Calculated properties

| Compound | Case | Theory | Remark | Result |
|---|---|---|---|---|
| GeO2 on Ge(001) | O atom (bonded to 1 H at 1.00 Å and 2 Ge at 1.85 to 1.93 Å; bonded to the added H; 1.7 Å into the amorphous GeO2 from the interface) at interstitial H (charge +1; 1.7 Å into the amorphous GeO2 from the interface) in a stack | r²SCAN ΔSCF on HSE06 geometries | atoms' shifts narrowly missed their lab check; one small model of the interface | core-level O 1s binding-energy shift (relative to the same atom without the defect) 2.65 eV |
| amorphous SiO_x (x = 1.75) in a supercell of composition Si40O70 | one NH3 molecule, at one cell's lowest site, centred 2.44 Å from the nearest atom of the undisturbed glass, closest contact N to Si 2.13 Å | rev-vdW-DF2 on r²SCAN+rVV10 geometries | not checked against measurements; the glass is a bond-switching model | solution energy (from the free gas, negative if bound) -0.67 eV |